Calculated properties

BaSeS [#63], two-dimensional structure, 3L
functional: rev-vdW-DF2
energy of cleavage: 0.42 J m-2

TaSe2H [#160], two-dimensional structure, 1 monolayer
functional: r²SCAN+D3(BJ)
energy of cleavage: 0.42 J m-2

TaNbAgS4 [#156], two-dimensional structure, 1 monolayer
functional: r²SCAN+D3(BJ)
energy of cleavage: 0.49 J m-2

Cu2Te [Cmcm], sheet, 2 layers
functional: rVV10
energy of cleavage: 0.72 J m-2

Pt2Se3Te [#10], two-dimensional structure, 2L
functional: r²SCAN+rVV10
energy of cleavage: 0.46 J m-2

BaBi2O4 [R-3m], sheet, 3 layers
functional: r²SCAN+D3(BJ)
energy of cleavage: 0.35 J m-2

SnPO3F [#14], two-dimensional structure, 2L
functional: r²SCAN+rVV10
energy of cleavage: 0.36 J m-2

TiSn4S8Se2 [C2/m], sheet, 2 layers
functional: PET-OMAD-S+D3(BJ) (machine-learned potential)
energy of cleavage: 0.58 J m-2